Simulation summary

crystal; symmetry; functional; result
Cs2Cd(SeO3)2; R-3m; r²SCAN; "shortest Se–O bond length 1.70 Å; shortest Cd–O bond length 2.35 Å; shortest Cs–O bond length 3.21 Å"
Ba4Cu2Sc2O9; Fmmm; r²SCAN; "shortest Cu–O bond length 1.80 Å; shortest Sc–O bond length 2.06 Å; shortest Ba–O bond length 2.69 Å"
ScIn3S6; R3; r²SCAN; "shortest In–S bond length 2.56 Å; shortest Sc–S bond length 2.56 Å"
Zn2SnSiN4; Pmn21; r²SCAN; "shortest Si–N bond length 1.74 Å; shortest Zn–N bond length 2.02 Å; shortest Sn–N bond length 2.05 Å"